First-principles data

Task: estimate the DD-PBE0 result for BeCaO2 (space group I-42d).
Answer: calculated E_g 7.62 eV

Task: estimate the PBEsol result for rhombohedral Cd4Mg3Se7 (space group R3m).
Answer: elastic Debye temperature θ_D 200.8 K